DFT results

formula & space group & system & theory & result & lab value \\
\hline
Ba$_{2}$N (dibarium nitride) & P4/nmm, no. 129 & on the lattice of Ba2O & optPBE-vdW & density of states within about 0.2 eV of the Fermi level 0.663 states/eV per atom & - \\
Zn$_{8}$PdPt & P4/m, no. 83 & - & optB88-vdW & density of states within about 0.2 eV of the Fermi level 0.207 states/eV per atom & - \\
Si$_{3}$C$_{2}$ & Cm, no. 8 & +1.6% biaxial strain in the (001) plane & MGGAC & density of states within about 0.2 eV of the Fermi level 0.125 states/eV per atom & - \\
ordered Ba$_{0.75}$Ca$_{0.25}$ & Pmm2, no. 25 & - & LDA & density of states within about 0.2 eV of the Fermi level 1.476 states/eV per atom & - \\
NbMoPd & P4/nmm, no. 129 & - & HSE06 & density of states within about 0.2 eV of the Fermi level 0.486 states/eV per atom & - \\
ScInSb$_{2}$Se$_{2}$Te$_{4}$ & Pm, no. 6 & - & SCAN & density of states within about 0.2 eV of the Fermi level 0.080 states/eV per atom & - \\
LaAu$_{4}$ZnIn & I$\bar{4}$m2, no. 119 & - & PBEsol & density of states within about 0.2 eV of the Fermi level 0.372 states/eV per atom; shear modulus (Hill average) 31.61 GPa; Young's modulus (Hill average) 86.89 GPa; elastic constant C11 171.3 GPa; elastic constant C12 103.3 GPa; elastic constant C13 74.15 GPa & - \\
Cu (copper) & - & - & LDA & density of states within about 0.2 eV of the Fermi level 0.286 states/eV per atom; mean Fermi velocity 11.21 10⁵ m/s; Drude plasma energy (mean over directions) 9.331 eV; resistivity times mean free path, ρλ (mean over directions) 6.366 10⁻¹⁶ Ω m² & plasma energy 9.04 eV (unscreened Drude value) \\